Calculated properties

formula & space group & functional & formation energy [eV/atom] \\
\hline
BeP$_2$O$_4$F$_4$ & I$\bar{4}$2d, #122 & r2SCAN meta-GGA & -2.74 \\
AgHg2In & P4/mmm & r2SCAN meta-GGA & 0.05 \\